First-principles data

## rhombohedral Zn3BeSeS3 (R3m)
DFT-PBEsol results
average ε_∞: 6.183
polarization-averaged long-wavelength refractive index: 2.486
optical anisotropy Δn (n_e − n_o): 0.005

## HfNb2C3 (P-3m1), (10-10) surface, 8.3 Å film
DFT (LDA) results
remark: doubtful: it includes the strain energy of another functional's geometry
surface energy: 4.08 J m-2

## BaMg2Sb2 (C2/c), neutral Mg-on-Sb antisite, 40-atom cell, from the pure elements
DFT-PBEsol results
remark: doubtful
formation energy E_f: 2.95 eV

## tetragonal SnCs2Br4I2(100) surface (I4/mmm), film 7.9 angstroms in thickness
DFT-PBEsol results
VBM depth below vacuum: 6.34 eV

## monoclinic MoWSe2Te2 (Cm), two-dimensional (2D) nanosheet, thickness 1 layer
DFT (LDA) results
VBM depth below vacuum: 5.21 eV

## monoclinic Al2CaO4 (P2_1/m), Ga replacing Ca (Ga_{Ca}), 1/4 substitution
hybrid DFT (HSE06) results
remark: doubtful: it includes the strain energy of another functional's geometry
energy of substitution: 5.54 eV

## monoclinic Al6WNb (C2/m), neutral Al monovacancy (V_{Al}) (next to 8 Al, 3 Nb and 1 W), 24-atom host supercell
rSCAN results
density of states N(E) averaged over approximately E_F ± 0.4 eV: 0.206 states/eV per atom

## tetragonal RhIrCs4Br10 (I4/mmm)
optB88-vdW results
remark: doubtful: it includes the strain energy of another functional's geometry
alloy formation enthalpy from the P4/mmm parent compounds Cs2RhBr5 and Cs2IrBr5: -2.347 meV per atom

## WRu2Ga (P4/mmm), (110) surface, 8.4 Å film
DFT (r2SCAN) results
mean NN distance: 2.557 angstrom
distance between the top and bottom atomic planes of the slab: 6.996 angstrom
shortest nearest-neighbor distance: 2.520 angstrom

## rhombohedral AlPtLa2 (R3m)
DFT (r2SCAN) results
density of states N(E) averaged over approximately E_F ± 0.2 eV: 0.845 states/eV per atom
mean Fermi velocity ⟨v_F⟩: 3.130 10⁵ m/s

## tetragonal FeLaCN(100) surface (P4/nmm), film 3.6 angstroms in thickness
BLYP results
remark: doubtful: it includes the strain energy of another functional's geometry
surface energy: 1.37 J m-2

## KInO2 (R-3m), Zn substituting for In, 1 in 7
DFT-PBEsol results
energy of substitution: 2.63 eV